crystal & symmetry & system & functional & remark & ΔE$_{sub}$ [eV] \\
\hline
1T-PtTe$_2$ & - & platinum-site hafnium, 1 in every 9 substituted & r2SCAN-L & doubtful: it includes the strain energy of another functional's geometry & -0.54 \\
HfZrBi & Pnma, no. 62 & bismuth-site magnesium, 1 in every 8 substituted & r2SCAN & - & 1.93 \\
BaPd$_2$Al$_3$ & P6/mmm, no. 191 & palladium-site nickel, 1 in every 12 substituted & vdW-DF-C09 & doubtful: it includes the strain energy of another functional's geometry & 1.06 \\
MgY$_2$HfO$_6$ & R3, no. 146 & oxygen-site selenium (site 1 of 2), 1 in every 24 substituted & HSE06 & doubtful: two programs disagree under PBEsol & 5.26 \\
Mg2Sn2GeO8 & C2/m & Si substituting for Sn, 1 in 4 & OFR2 & doubtful: it includes the strain energy of another functional's geometry & -3.09 \\
Rb$_2$Cd$_5$As$_4$ & Cmcm, no. 63 & cadmium-site indium (site 3 of 3), 1 in every 20 substituted & LDA & doubtful: it includes the strain energy of another functional's geometry & 0.23 \\
TiPt$_2$S$_2$Se$_4$ & P$\bar{3}$m1, no. 164 & selenium-site chlorine (site 1 of 2), 1 in every 16 substituted & optB88-vdW & doubtful: it includes the strain energy of another functional's geometry & 0.00 \\
CuHfP2 & P4/nmm & Zn substituting for Cu, 1 in 8 & r2SCAN+rVV10 & - & 0.86 \\
Ti$_2$MnFePt$_2$Al$_2$ & P$\bar{4}$m2, no. 115 & iron-site silver, 1 in every 4 substituted & r2SCAN & doubtful: the run may have ended in a false, metastable or unconverged electronic or spin state & 1.39 \\
Cr$_2$Rh & Fd$\bar{3}$m, no. 227 & chromium-site manganese, 1 in every 16 substituted & HSE06 & - & 1.04 \\
Pt$_5$Al$_3$ & Pbam, no. 55 & platinum-site gold (next to 5 Al and 7 Pt), 1 in every 20 substituted & PET-OMat-S (machine-learned potential) & - & 0.94 \\
W$_2$MoVSe$_8$ & Pmm2, no. 25 & tungsten-site niobium (site 2 of 2), 1 in every 4 substituted & PET-MAD-S 1.6 (machine-learned potential) & doubtful: it includes the strain energy of another functional's geometry & -1.15 \\
Rb$_2$ZrF$_6$ & P$\bar{3}$m1, no. 164 & fluorine-site sulfur, 1 in every 18 substituted & SevenNet-0 (machine-learned potential) & - & 4.96 \\
1T-SiTe$_2$ & - & tellurium-site arsenic, 1 in every 36 substituted & PET-OMat-S (machine-learned potential) & doubtful: it includes the strain energy of another functional's geometry & 0.55 \\
LiBaP & P$\bar{6}$m2, no. 187 & barium-site strontium, 1 in every 8 substituted & optB88-vdW & doubtful: it includes the strain energy of another functional's geometry & 0.05 \\
In3AlAs2Sb2 & Pmm2 & Se substituting for As (next to 4 In), 1 in 8 & optPBE-vdW & doubtful: it includes the strain energy of another functional's geometry & -0.22 \\